| Compound | Space group | System | Method | Remark | Result |
|---|---|---|---|---|---|
| AlTi2C | P6_3/mmc, no. 194 | zinc substitutional on carbon | PBEsol on r2SCAN geometries | not checked against measurements | defect formation energy of dissolved Zn, carbon chemical potential from diamond, Zn from its bulk 5.55 eV |
| Si on Hf's site near the interface of monoclinic HfO2(001) on amorphous SiO2 | - | 5.8 Å into the monoclinic HfO2 from interface 1, at a site bonded to 7 O | DFT (r2SCAN) | one site in one model; includes a wider rearrangement of the stack; involves a charge at which the stack's own anions bond to each other; its depth differs with its charge; the same calculation in HSE06 missed its lab check | U_eff (q = +1) -0.30 eV |